CuHgInTe3(100) surface (space group C2221) was studied in r²SCAN, where its surface energy equals 0.19 J/m2.
Within r²SCAN, CaSb2Te4(0001) surface (space group R-3m) is found to have a surface energy of 0.04 J/m2.
Within r²SCAN, LaRhF6(01-12) surface (space group R-3) is found to have a surface energy of 0.53 J/m2.
Al2PbTe(001) surface (space group I-42d) was studied in r²SCAN+rVV10, where its surface energy equals 0.59 J/m2.
Within r²SCAN+rVV10, the (310) surface of Al4Sb3As (space group P-43m) is found to have a surface energy of 0.91 J/m2.
SrCu5Al7(101) surface (space group Imm2) was studied in r²SCAN, where its surface energy equals 1.25 J/m2.
TaMo(111) surface (space group Cmmm) was studied in r²SCAN, where its surface energy equals 2.85 J/m2.
Within r²SCAN+rVV10, RhSbSe(100) surface (space group P213) is found to have a surface energy of 1.23 J/m2.